crystal	space group	system	theory	result
GaZnNi	P42/mmc	-	SCAN	electronic density of states near the Fermi level (within about 0.2 eV) 0.361 states/eV per atom
Ba4Po3S	Pm-3m	-	r2SCAN meta-GGA	calculated E_gap 1.94 eV
Cs2PoBrCl5	I4mm	-	r2SCAN+D3(BJ)-ATM	frequency of the lowest Γ-point optical mode (negative values denote imaginary frequencies) 38.23 cm-1; average ε∞ 3.202; static refractive index n(0) averaged over directions 1.789; signed birefringence (nε − nω) 0.039
Fe7ZnN2	I4/mmm	-	DFT-LDA	electronic density of states near the Fermi level (within about 0.2 eV) 0.960 states/eV per atom; spin polarization P close to the Fermi level -49.18 %; maximum site-projected spin moment 2.791 μB
Mo5Nb3	Amm2	-	GGA-PBEsol	ρ(300 K) 5.0 μΩ-cm
InBi3Ta4O16	P1	-	HSE06 hybrid DFT	volume per atom 13.2 Å³ per atom
half-Heusler TiPdSn	F-43m	-	GGA-PBEsol	Voigt–Reuss–Hill shear modulus 52.77 GPa; Hill-averaged Young's modulus 139.9 GPa; C11 188.7 GPa; C12 106.1 GPa; C44 62.16 GPa
NbAlO4	P2/c	+1% biaxial strain in the (100) plane	HSE06 hybrid DFT	calculated E_gap 4.67 eV